{"compound": "bare rutile TiO2(110)", "system": "ordered monolayer of the thiol C4H10S (R-SH → RS* + H*, R = butyl, H* on a surface anion), 5.23 molecules per nm², 2 per cell", "method": "rev-vdW-DF2", "remark": "not checked against measurements; sensitive to the slab's thickness; not every molecule is bonded to the surface; protons moved, so the layer isn't quite the equation's product", "per-molecule reaction energy ΔEr (from the uncoated surface and gaseous reactant, ΔEr < 0 favorable) [eV]": -0.85, "area-normalized reaction energy with respect to the uncoated substrate and the vapor (negative values favorable) [eV/nm²]": -4.5}
{"compound": "Ge(100)-(2×1) with 0.5 ML OH and 0.5 ML H (one of each on every dimer, OH all on one side of the row)", "system": "band of the Ge-H stretch of GeH bonded to three Ge (one mode per cell) at the reacting site before the step O-H* + Hf(NMe2)4 → O-Hf(NMe2)3* + HNMe2, 1.3 nm² cell", "method": "PBEsol", "ω_harm [cm⁻¹]": 2007}
{"compound": "orthorhombic Hf0.5Zr0.5O2(100) on amorphous Al2O3", "system": "Al atom (bonded to 4 O at 1.76 to 1.83 Å; 3.3 Å from the defect's centre; 3.8 Å into the amorphous Al2O3 from the interface) at interstitial H (charge +1; 1.5 Å into the amorphous Al2O3 from the interface) in a stack", "method": "r²SCAN ΔSCF on HSE06 geometries", "remark": "atoms' shifts narrowly missed their lab check; one small model of the interface; the alloy is an ordered stand-in; the frozen core made Al's shifts 12% off in test molecules", "Al 2p BE shift (reference: mean peak position inside the amorphous Al₂O₃, defect absent) [eV]": 0.18}
{"compound": "Dy-substituted AlN in the zinc blende structure, with a Dy cation site fraction of 4.17%", "system": "stress-free, one quasi-random Al46Dy2N48 cell", "method": "LDA", "remark": "not checked against measurements", "a [Å]": 4.377}
{"compound": "otherwise clean Ge(001)-(2×1) with a Si top layer", "system": "reaction H* + H* → H2(g) (recombinative desorption) at neighbouring atoms of two dimers in one row (Si-H and Si-H), 2.56 nm² cell", "method": "r²SCAN+rVV10", "remark": "not checked against measurements; a bare dimer is flat rather than buckled in some state; a state with two lone dangling bonds may have a lower, spin-polarized form; includes a rearrangement after desorption", "desorption energy of the gas-phase product [eV]": -0.08}
{"compound": "CNCO* on Ru(10-15)", "method": "RPBE//rev-vdW-DF2", "remark": "the same calculation in rev-vdW-DF2 missed its lab check", "formation energy w.r.t. CH₄(g) + NH₃(g) + H₂O(g) + H₂(g) [eV]": 4.07}
{"compound": "pristine NiAl (110) facet", "system": "surface Al atom (bonded to 6 Ni and 4 Al, and to Cl of the adsorbate; level with the adsorbate-free surface's top heavy atom; one of 2 alike) beside reacted SiH3Cl (split into SiH3 (on Ni) and Cl (on Al and Ni)), coverage 1.08 per nm²", "method": "r²SCAN on r²SCAN+rVV10 geometries", "remark": "other products may be lower", "ground-state Bader charge of Al [e]": 1.68, "Bader charge on core-ionised Al, counting the hole's positive charge [e]": 0.18, "full span of initial-state Al 2p3/2 XPS shifts within the set of like atoms (highest − lowest) [eV]": 0.06}
{"compound": "beryllium–iron neutral-atom pair in isolation", "system": "lowest electronic state found, relative to the separate atoms", "method": "scalar-relativistic ωB97M-V", "remark": "not checked against measurements", "energy relative to the separated atoms at R = 0.1 Å [eV]": 7559.0, "energy relative to the separated atoms at R = 0.125 Å [eV]": 5295.3, "energy relative to the separated atoms at R = 0.15 Å [eV]": 3888.2, "energy relative to the separated atoms at R = 0.2 Å [eV]": 2262.3, "energy relative to the separated atoms at R = 0.25 Å [eV]": 1399.3, "energy relative to the separated atoms at R = 0.3 Å [eV]": 909.3}
{"compound": "e + RuO → Ru+ + O- + e (ion-pair production, gas phase)", "method": "B2GP-PLYP-D3(BJ)//ωB97X-D3(BJ)", "remark": "not checked against measurements; includes a large, rough spin-orbit shift; an atom's spin-orbit lowering may be too small", "thermochemical threshold Eth(0 K) [eV]": 10.73}
{"compound": "gas-phase dissociative ionization e⁻ + NMe2Pr → CH2NMe2⁺ + C2H5 + 2 e⁻", "system": "parent molecule: N,N-dimethylpropylamine", "method": "ωB97M-V//ωB97X-D3(BJ)", "thermochemical threshold Eth(0 K) [eV]": 8.85}
{"compound": "Hf(OiPr)4 adsorbed on amorphous SiO2 with 2.1 OSiMe3 and 2.1 OH per nm²", "system": "coverage 0.69 per nm², intact", "method": "HSE06-D3//r²SCAN+rVV10", "remark": "not checked against measurements; one small patch, and a learned potential made the glass; counts from the monomer, though the vapour can be largely dimers; the surface is metastable, as it has a lower form; at best metastable, as a reacted form is lower in r2SCAN+rVV10", "E_slab+ads − E_slab − E_ads,free [eV]": -1.04}
{"compound": "HfO₂ (Pca2₁)", "system": "stress-free", "method": "r²SCAN+rVV10", "V per cation [Å3]": 33.10, "mean polar shift of the anions from ideal fluorite positions [Å]": 0.287}